DyAg3Ga2 in P6/mmm, lattice parameters set to DyCu3Ga2 values by r²SCAN -> maximum atom-resolved spin moment 4.681 Bohr magnetons
ScIn3S6 in R3 by M08-SO -> theoretical min. direct gap 4.466 eV